Computed values

Compound & System & Method & Remark & O K-edge σ$_{abs}$ at peak 1 of 3 [Mb] & σ$_{abs}$ at O K-edge peak 2 of 3 [Mb] & O K-edge XANES intensity at the top of peak 3 of 3 (as a cross section) [Mb] \\
\hline
a-InGaZnO (In:Ga:Zn = 2:1:2) & mean spectrum of 8 random O atoms, defect-free, quenched sample 2, 1 eV broadening, energy scale calibrated to ZnO's measured peak & r2SCAN with half a core hole & not checked against measurements; a learned potential made the glass & 0.96 & 0.98 & 0.81 \\